Q: What does r2SCAN+rVV10 on rev-vdW-DF2 geometries give for an ordered monolayer of the thiol C12H23F3S (R-SH → RS* + ½ H2, R = 12,12,12-trifluorododecyl) on bare Cu(111) (remark: this kind of calculation missed its lab check; without the metal adatoms that real thiolates bind)?
A: The packing density with the lowest energy per molecule (out of 3.04, 3.64 and 4.55) is 3.04 molecules/nm².

Q: What does PBE0-D3(BJ)//ωB97X-D3(BJ) give for the reactant-complex minimum on the gas-phase potential energy surface for the protolysis Zn(C2H5)2 + HN(CH3)2 → Zn(N(CH3)2)(C2H5) + C2H6 (multiplicity: singlet) (remark: not checked against measurements)?
A: The enthalpy at 298 K relative to the separated reactants is -45.2 kJ/mol.

Q: What does rev-vdW-DF2//r2SCAN+rVV10 give for the reaction Ru(tmm)(CO)3 → Ru(tmm)(CO)2* + CO (Ru(tmm)(CO)3 = tricarbonyl(trimethylenemethane)ruthenium) at a full inhibitor layer of aniline (bound by aniline + OH* → C6H6N* + H2O; 4.2 per nm²), less one molecule per cell, on native copper oxide modeled as Cu2O(100) with 5.6 bridging OH nm⁻² (1.43 nm² supercell) (remark: not checked against measurements)?
A: The reaction energy (from the separated reactants to the adsorbed products) is 1.40 eV and the reaction energy (from the separated reactants to the separated products) is 1.67 eV.

Q: What does CCSD(T)//ωB97X-D3(BJ) give for the F-loss channel forming HfCl3⁻ in DEA to gaseous HfFCl3 (remark: not checked against measurements)?
A: The thermochemical threshold energy at 0 K is 5.42 eV.

Task: estimate the r2SCAN+rVV10 result for the reaction C2H3O2* + H2O → AcOH + OH* at a full inhibitor layer of acetic acid (bound by AcOH + OH* → C2H3O2* + H2O; 4.5 per nm²) on hydroxylated monoclinic ZrO2(-111), with 4.5 bridging OH per nm² (1.33 nm² cell) (remark: the saddle may be that of another motion).
Answer: Bader charge of the reacting H atom at the transition state 0.64 e

Task: estimate the GGA-PBEsol result for polar orthorhombic (Pca21) Hf0.5Zr0.5O2 with Al on 12.5% of the cation sites and compensating vacancies on 3.12% of the O sites (no applied stress, one SQS realization with cell contents Hf14Zr14Al4O62) (remark: not checked against measurements; the polar phase is strongly distorted; a more distorted form of the stress-free polar phase is lower).
Answer: lattice constant a 5.218 Å, lattice constant b 4.995 Å and lattice constant c 5.027 Å

Task: estimate the transition-state theory on r2SCAN+rVV10 result for the reaction Si-H + H2O → Si-OH + H2 of one molecule with one Si-H bond in a-Si:H supercell of composition H12Si108 (hydrogen atomic fraction 10%) (at one 1.5 Å bond picked as typical, with the attacked Si bonded to 2 H and 2 Si, and the leaving H to 1 Si) (remark: not checked against measurements; a learned potential made the glass; some cells of the glass have a lower form; no tunnelling or back reaction).
Answer: log10 of the rate per bond in s⁻¹ (in equilibrium with the gas at 1 bar, 400 °C) -4.2 and log10 of the rate per bond in s⁻¹ (in equilibrium with the gas at 1 bar, 900 °C) 0.0

Task: estimate the scalar-relativistic CCSD(T) result for the S + Cu system (two neutral atoms in free space) (pair energy minus the sum of the isolated-atom energies, lowest state found) (remark: not checked against measurements).
Answer: interaction energy (0.2 Å apart) 8811.8 eV, interaction energy (0.25 Å apart) 5505.9 eV, interaction energy (0.35 Å apart) 2404.7 eV, interaction energy (0.4 Å apart) 1668.9 eV, interaction energy (0.45 Å apart) 1201.2 eV and interaction energy (0.5 Å apart) 892.2 eV

Task: estimate the r2SCAN on r2SCAN+rVV10 geometries result for a surface Si atom (bonded to 2 Si and 4 Ti, and to Ru of the adsorbate; 0.1 Å above the adsorbate-free surface's top heavy atom) beside intact adsorbed RuCp2 on pristine (001) facet of C54-type TiSi2 (θ = 0.64 nm⁻²) (remark: the thin slab distorts; the surface is metastable, as it has a lower form; partly dissociated, with a bond stretched by over 18%).
Answer: Bader charge of Si (ground state) -0.16 e and Bader charge of Si (with the core hole, counting its charge) -0.86 e

Task: estimate the PBE0-D3(BJ) result for the gas-phase reaction Zr(iPr)(NMe2)3 → ZrH(NMe2)3 + propene (remark: not checked against measurements).
Answer: reaction enthalpy at 298 K 109.4 kJ/mol and reaction entropy at 298 K and 1 bar 165 J/(mol K)

Task: estimate the LAK on r2SCAN geometries result for an O atom (bonded to 1 Ga and 2 Zn; 3.65 Å from the defect) at interstitial H (charge +1; as a hydroxyl; nearest metals In at 2.5 Å, Zn at 2.6 Å, In at 2.6 Å, Zn at 2.7 Å and Ga at 2.9 Å) in a-InGaZnO4 at a low density of 5.53 g/cm³ (remark: such values missed their lab check; a learned potential made the glass; includes a lasting rearrangement of the glass; the sign means little, as η is near 1).
Answer: quadrupole coupling C_Q of ¹⁷O -4.64 MHz

Task: estimate the HSE result for the V_O–V_Hf center in HfO4Zr in Pc, no. 7 (polar orthorhombic phase, Hf and Zr in alternate (001) planes, charge -1, spin 1/2, on the O site with 2 Hf and 1 Zr at a mean 2.11 Å, about C1 symmetry, nucleus: Zr with 7 O at 2.10 to 2.25 Å, 2.1 Å from the atom with the most spin) (remark: this charge is never the stable one).
Answer: quadrupole coupling eQVzz/h of ⁹¹Zr -28.8 MHz, field-gradient asymmetry η 0.24, net spin on the atom (in its Voronoi cell) -0.007 electrons, net s spin on the atom (in its PAW sphere) -0.002 electrons and net d spin on the atom (in its PAW sphere) -0.007 electrons

Q: What does r²SCAN give for Zn_i in alpha-quartz O2Si (remark: the spin is unsure; a lower state may be missing)?
A: The unpaired electrons (charge +2) is 0.0, the unpaired electrons (charge +1) is 1, the unpaired electrons (charge 0) is 0.0, the unpaired electrons (charge -2) is 0.0 and the local moment on the Zn atom (charge +1, in its PAW sphere) is 0.42 μB.

Task: estimate the r2SCAN+rVV10 result for P21/c Hf0.5Zr0.5O2 with 6.25% of the cations replaced by Gd, charge-balanced by O vacancies at 1.56% site concentration (epitaxial constraint: polar phase (001), biaxial strain +3%, orientation of lowest energy for this phase, 1 SQS, Hf15Zr15Gd2O63).
Answer: volume per cation site 35.76 Å³ and mean in-plane stress (positive if tensile) 3.7 GPa

Q: What does BEEF-vdW on rev-vdW-DF2 geometries give for an ordered monolayer of the phosphonic acid C2H7O3P (R-PO(OH)2 → RPO3H* + ½ H2, R = ethyl) on clean Ru(0001) (surface density 3.97 molecules per nm², 1 in each cell) (remark: this kind of calculation missed its lab check; such changes were mostly too negative)?
A: The change in work function on coating is -2.35 eV.

Task: estimate the r²SCAN result for 4H-SiC (space group P6₃mc) with 1.56% of the C atoms replaced by Sb (7.6×10²⁰ cm⁻³) (periodic array of neutral dopants, site beside 4 Si (hexagonal), at the undoped r2SCAN lattice, site symmetry 3m) (remark: not checked against measurements; another form is close in energy, and other methods may prefer it).
Answer: mean nearest-neighbor distance of Sb 2.313 Å, shortest nearest-neighbor distance of Sb 2.310 Å, longest nearest-neighbor distance of Sb 2.321 Å, displacement of Sb from the lattice site 0.01 Å, mean nearest-neighbor distance of the replaced atom in the undoped host 1.886 Å and mean linear lattice strain if the cell were freed 0.582 %